First-principles data

| Formula | Space group | Method | Remark | net spin moment [μB per atom] |
|---|---|---|---|---|
| Gd4O5 | Immm | r²SCAN | - | 0.00 |
| GaFe3Mn8Li4O16 | P-4m2 | r2SCAN+U | - | 0.78 |
| CoGaNbO6 | Pnc2 | r2SCAN+U | - | 0.11 |
| RbVP2O7 | P21/c | r2SCAN+U | the magnetic order is undecided | 0.18 |
| Al2Cu3Nd4Ca4O16 | Cmcm | r²SCAN | 4f moments left out | 0.00 |
| Mo2GaO6 | Pc | r2SCAN+U | - | 0.00 |
| LiPN2 | Pca21 | r²SCAN | - | 0.00 |
| AlPSe2S2 | P222 | r2SCAN+rVV10 | - | 0.00 |